Simulation summary

With N12, we obtain for a tellurium-for-antimony substitution (Te(Sb)) in ordered Ga₀.₅Al₀.₅Sb in No. 21 (6.25% Te-doped) a density of states within about 0.4 eV of the Fermi level of 0.380 states/eV per atom.

With r2SCAN meta-GGA, we obtain for Cu substituting for Au in MnPd9Au2 in P4/mmm (1 in 4) a density of states within about 0.4 eV of the Fermi level of 0.911 states/eV per atom and a largest spin moment on one atom of 4.277 μB.

With r2SCAN+rVV10, we obtain for a neutral interstitial oxygen atom (Oᵢ) in Nb₄NiInC₂ in No. 187 (simulation box of 32 atoms) a density of states within about 0.4 eV of the Fermi level of 0.478 states/eV per atom.

With DFT-LDA, we obtain for Pd substituting for Ir in Ti2Ir2Au in P4/mbm (1 in 12) a density of states within about 0.4 eV of the Fermi level of 0.645 states/eV per atom.